Computed values

With r2SCAN, we obtain for Os on Ru's site at the coherent twin boundary on (111) in Ru (Fm-3m) a QTAIM charge of Os in the site adjacent to the fault plane of -0.10 e, a shortest interatomic distance from Os at the site adjacent to the fault plane (closest site) of 2.635 Å, a Bader charge on Os in the bulk-like region far from the fault of -0.12 e, a nearest-neighbor distance of Os far from the fault of 2.675 Å and a relaxation volume far from the fault of 0.5 Å3.
With r2SCAN + T-matrix and Boltzmann transport, we obtain for As replacing In in rhombohedral indium gallium zinc oxide (ZnInGaO₄) (R3m, rhombohedral) (ordered structural model, uncharged defects at 1 × 10²⁶ m⁻³, orientation-averaged) (remark: this method missed its lab check; the real, disordered material conducts heat much less well) a LTC at 300 K with the defect modelled solely by its mass difference ΔM of 24.2 W/mK and a κ_lat at 300 K with the defect modeled as a pure force-constant perturbation of 20.5 W/mK.
Calculations on the gas-phase ion-pair formation e⁻ + NiOBr → NiO⁺ + Br⁻ + e⁻ with B2GP-PLYP-D3(BJ)//ωB97X-D3(BJ) (remark: not checked against measurements) yield a 0 K thermochemical limit for the reaction of 8.35 eV.
Calculations on the gas-phase ion-pair formation e⁻ + MoCl3(OtBu) → MoCl2(OtBu)⁺ + Cl⁻ + e⁻ with r2SCAN-D4//ωB97X-D3(BJ) (remark: not checked against measurements) yield a 0 K thermochemical limit for the reaction of 7.51 eV.
Calculations on the adsorbed product of the step O-H* + Ti(OiPr)4 → O-Ti(OiPr)3* + iPrOH on hydroxylated anatase TiO₂(001) surface (4.7 terminal OH/nm²) (adsorption density 0.78 nm⁻²) with r2SCAN on r2SCAN+rVV10 geometries (remark: the real surface's full reconstruction is left out; the product may have lower forms) yield a ΔE_vac (adsorbate-covered minus adsorbate-free surface) of -0.51 eV.
Calculations on the gas-phase dissociative electron attachment e⁻ + TaEt → Ta + C2H5⁻ with ωB97M-V//ωB97X-D3(BJ) (remark: not checked against measurements; an atom's spin-orbit lowering may be too small) yield a 0 K thermochemical limit for the reaction of 2.50 eV.
Calculations on Cl in place of one Al atom 4.7 Å below the Al-terminated θ-CuAl2(001) surface with BEEF-vdW on rescaled rev-vdW-DF2 geometries (remark: the same calculation in rev-vdW-DF2 missed its lab check on pure metals) yield a Cl-for-Al substitutional energy with μ(Cl) = E(HCl, gas) − ½E(H₂, gas) and μ(Al) = E(solid Al) per atom of 1.86 eV.
Calculations on an adatom of Al on free-standing monolayer 1T-HfS2 with r2SCAN+rVV10 with spin–orbit coupling (remark: a shallow level, mostly set by the cell's size; depends on the cell's size; such values missed their lab check) yield a (+/0) level relative to the valence band maximum of 1.32 eV, a (+/0) level's depth below the conduction band minimum of 0.24 eV and a position of the +1/0 defect transition level relative to E_vac of -5.32 eV.
With r2SCAN, we obtain for an O atom (bonded to 1 In and 2 Ga; 3.72 Å from the defect) at an O vacancy (charge +2; the missing O was bonded to 2 In and 1 Ga; nearest metals In at 2.1 Å, Ga at 2.5 Å, In at 2.6 Å, In at 3.2 Å and In at 3.3 Å) in In-Ga-O in the amorphous phase (In:Ga at. ratio 1:1) (remark: not checked against measurements; a learned potential made the glass; includes a lasting rearrangement of the glass; without the cell's charged background, about 0.2 eV higher per unit of positive charge; with the core hole its sign may differ) an O 1s binding energy shift in the initial-state approximation, relative to the O mean in the pristine film of 0.34 eV and an initial-state O 1s core-level binding energy shift relative to the same atom in the defect-free structure of -0.04 eV.
With binary-encounter-Bethe (BEB) theory on Hartree-Fock orbitals with an ωB97M-V threshold, we obtain for gaseous GaFCl (name: chlorofluorogallium) (remark: not checked against measurements) a total electron impact ionisation cross-section at 70 eV of 6.58 Å², a total electron impact ionisation cross-section at 100 eV of 6.59 Å², a total electron impact ionisation cross-section at 200 eV of 5.56 Å², a total electron impact ionisation cross-section at 500 eV of 3.55 Å² and a total electron impact ionisation cross-section at 1000 eV of 2.26 Å².
Calculations on a Ga atom (bonded to 5 O; 3.75 Å from the defect) at an O vacancy holding one H (charge -1; as H on metal; the missing O was bonded to 3 In and 1 Zn; nearest metals In at 1.9 Å, In at 2.2 Å, In at 2.2 Å, In at 2.4 Å and Zn at 2.9 Å) in amorphous multicomponent oxide with In, Ga and Zn cations in a mole ratio of 4:2:3 with LAK on r2SCAN geometries (remark: such values missed their lab check; a learned potential made the glass; it may ionize in a larger cell; metals trap two of the electrons, and in HSE06 such forms are almost never as stable as charge +1) yield a C_Q (e²qQ/h) of ⁷¹Ga of 22.3 MHz.
With PBEsol on r2SCAN geometries, we obtain for an extra La atom in amorphous fluorosilicate glass (SiOF) with 7% F (EF halfway between the valence and conduction band edges) (remark: not checked against measurements; the glass is a bond-switching model) a stable charge state q of 1 e.